Simulation summary

| Crystal | Symmetry | Case | Theory | Remark | Change in selenium 3d binding energy from its perfect-crystal value [eV] | Initial-state Se 3d binding-energy shift with respect to the pristine crystal [eV] | Final-state relaxation contribution to the Se 3d BE shift from the perfect-lattice value [eV] |
|---|---|---|---|---|---|---|---|
| zincblende ZnSe | F-43m | V_Zn-V_Se pair, charge 0, atom: Se with 3 Zn at 2.38 to 2.40 Å, 2.3 Å from the defect | r2SCAN ΔSCF | such values missed their lab check, which had only other elements | -0.76 | -0.80 | 0.04 |